m-HfO2, rhodium-on-hafnium substitution, net magnetization 0 μB (q = -1), 1 μB (q = -2) by DD-r2SCAN (remark: such barriers missed their lab check, and real ones can be far lower) → classical electron capture barrier at charge -1 from the configuration coordinate diagram 0.22 eV, Marcus barrier for electron capture in charge state -1 0.08 eV
4H-SiC, tantalum interstitial, net magnetization 1 μB (q = +4), 0 μB (q = +3) by HISS (remark: the same atoms are lower as another defect; an unsure charge correction; such barriers missed their lab check, and real ones can be far lower) → classical hole capture barrier at charge +3 from the configuration coordinate diagram 0.00 eV, activation barrier for capture of a hole at charge +3, Marcus model 0.00 eV
wurtzite GaN in P63mc, Os on Ga's site, net spin 0 μB at charge +1 and 1 μB at charge 0 by HISS (remark: from an extrapolated curve; such barriers missed their lab check, and real ones can be far lower) → classical electron capture barrier at charge +1 from the configuration coordinate diagram 0.02 eV
diamond cubic Si in Fd-3m, vacancy–vacancy defect pair (V_Si–V_Si), net magnetization 1 μB (q = +1), 0 μB (q = 0) by DD-r2SCAN (remark: may be a broken-symmetry spin state; from an extrapolated curve; such barriers missed their lab check, and real ones can be far lower) → classical electron capture barrier at charge +1 from the configuration coordinate diagram 2.32 eV
InGaZnO4 in P2/m, Sb on Ga's site, with its cations ordered, net spin 1 μB at charge +1 and 0 μB at charge 0 by DD-r2SCAN (remark: one charge is never the lowest (negative U); such barriers missed their lab check, and real ones can be far lower) → classical electron capture barrier at charge +1 from the configuration coordinate diagram 0.00 eV, Marcus barrier for electron capture in charge state +1 0.01 eV, activation barrier for capture of a hole at charge 0, Marcus model 0.93 eV
monoclinic ZrO2 in P21/c, Co on Zr's site, net spin 5 μB at charge +2 and 4 μB at charge +1 by HISS (remark: the same atoms are lower as another defect; the spin is unsure; the host also self-traps holes; such barriers missed their lab check, and real ones can be far lower) → classical hole capture barrier at charge +1 from the configuration coordinate diagram 0.06 eV, activation barrier for capture of a hole at charge +1, Marcus model 0.09 eV
monoclinic Ga2O3, carbon interstitial, overall spin moment 1 μB when the defect charge is +1, 0 μB when it is 0, metastable arrangement when it is +1 by DD-r2SCAN (remark: one charge is never the lowest (negative U); such barriers missed their lab check, and real ones can be far lower) → classical electron capture barrier at charge +1 from the configuration coordinate diagram 0.05 eV, Marcus barrier for electron capture in charge state +1 0.07 eV
zinc-blende GaAs, iridium interstitial, net magnetization 1 μB (q = +2), 2 μB (q = +1) by DD-r2SCAN (remark: the spin is unsure; from an extrapolated curve; such barriers missed their lab check, and real ones can be far lower) → classical hole capture barrier at charge +1 from the configuration coordinate diagram 0.02 eV
α-quartz SiO2 in P3221, S on O's site next to a vacancy of O, net spin 0 μB at charge 0 and 1 μB at charge -1 by r²SCAN (remark: the same atoms are lower as another defect; from an extrapolated curve; such barriers missed their lab check, and real ones can be far lower) → classical electron capture barrier at charge 0 from the configuration coordinate diagram 0.41 eV, Marcus barrier for electron capture in charge state 0 0.40 eV
alpha-Al2O3 in R-3c, Pd on Al's site, net spin 1 μB at charge 0 and 2 μB at charge -1 by HSE (remark: the carrier changes its orbital on the way; such barriers missed their lab check, and real ones can be far lower) → classical electron capture barrier at charge 0 from the configuration coordinate diagram 1.43 eV, Marcus barrier for electron capture in charge state 0 1.66 eV, activation barrier for capture of a hole at charge -1, Marcus model 0.83 eV
β-Si3N4 in P6_3/m, nitrogen vacancy, N sublattice position coordinated by 3 Si atoms, mean separation 1.73 Å, total spin magnetization 1 μB (charge state +2), 0 μB (charge state +1) by r²SCAN (remark: one charge is never the lowest (negative U); one charge would lose its carrier to a band; such barriers missed their lab check, and real ones can be far lower) → classical hole capture barrier at charge +1 from the configuration coordinate diagram 0.65 eV